| formula | symmetry | case | method | result |
|---|---|---|---|---|
| In5NiV2 | #127 | - | r2SCAN | total magnetic moment per atom 0.0 μB per atom |
| ScCuO | #146 | - | r2SCAN | atomic volume 13 Å³/atom |
| Fe2MnV3C | #227 | - | phonons alone in PBEsol, at 300 K | electron mean free path at room temperature 1.5 nm |
| HfGa | P4/mmm | no spin | r2SCAN | density 11.42 g/cm^3; atomization energy per atom 5.04 eV/atom; electronic density of states at the Fermi level N(E_F) 0.545 per eV per atom |
| Mg2PbO4 | #51 | - | HSE06 | computed band gap 1.7 eV |
| Ag2ZnO4 | Fd-3m | - | r2SCAN | highest magnetic moment on any atom 0.74 μB; μ_0M_s 0.53 T; Fermi-level spin polarization magnitude 57 %; E(lowest non-FM order) − E(FM) 7.2 meV per magnetic atom |
| Zn2Rh2Li2B | #139 | - | r2SCAN | E_f -0.3 eV/atom |
| Ti4AlN3 | #194 | (10-11) surface plane | r2SCAN | E_surf 2.1 J m-2 |